tetragonal Sr2PdGa10 in I4/mmm
functional: DFT (r2SCAN)
average partial charge on strontium by Bader partitioning: 1.37 e
average partial charge on palladium by Bader partitioning: -0.93 e
average partial charge on gallium by Bader partitioning: -0.18 e

monoclinic Tl3La2AcS6 in C2/m
functional: r2SCAN+rVV10
average partial charge on thallium by Bader partitioning: 0.59 e
average partial charge on lanthanum by Bader partitioning: 1.91 e
average partial charge on actinium by Bader partitioning: 2.05 e
average partial charge on sulfur by Bader partitioning: -1.27 e

TlTaCl6 in C2/c
functional: r2SCAN+rVV10
average partial charge on thallium by Bader partitioning: 0.83 e
average partial charge on tantalum by Bader partitioning: 2.61 e
average partial charge on chlorine by Bader partitioning: -0.57 e

tetragonal RbK2TaTe4 in I-42m
functional: r2SCAN+rVV10
average partial charge on rubidium by Bader partitioning: 0.79 e
average partial charge on potassium by Bader partitioning: 0.81 e
average partial charge on tantalum by Bader partitioning: 1.48 e
average partial charge on tellurium by Bader partitioning: -0.97 e